formula	space group	case	functional	remark	result
θ-Al2O3	C2/m	Mg on Al's site next to Si on Al's site, charge -1, spin 1/2, on the Al site with 4 O at a mean 1.77 Å and the Al site with 6 O at a mean 1.93 Å, about C1 symmetry	DD-PBE0 on HSE06 geometries	this charge is never the stable one	net spin on all the Al atoms 0.21 electrons; net spin on all the Mg atoms 0.00 electrons; net spin on all the O atoms 0.41 electrons; net spin on all the Si atoms 0.38 electrons
wurtzite aluminium nitride	-	defect pair of Li on the Al site and O on the N site (LiAl–ON), net charge 0, electron spin 1/2, roughly Cs local symmetry	r²SCAN on HSE06 geometries	-	net spin on all the Al atoms 0.00 electrons; net spin on all the Li atoms 0.02 electrons; net spin on all the N atoms 0.98 electrons; net spin on all the O atoms 0.00 electrons